First-principles data

According to harmonic transition-state theory on r2SCAN+rVV10//rev-vdW-DF2, the reaction Ir(EtCp)(chd)* → Ir(chd)* + (EtCp)* on Ir(211) precovered with 7.7 O per nm² (1.82 nm² cell, chd: 1,3-cyclohexadiene) (remark: the same calculation in rev-vdW-DF2 missed its lab check on clean surfaces' barriers; an adsorbate's ring lies on the surface, and has nearly left its metal; the barrier may be too high, as the path starts above the reactants' lowest state; may be too fast, as any rise to the separated fragments isn't counted) has a log10 of the forward rate constant in s⁻¹ (200 °C) of 4.9, a log10 of the forward rate constant in s⁻¹ (300 °C) of 6.5 and a log10 of the forward rate constant in s⁻¹ (400 °C) of 7.6.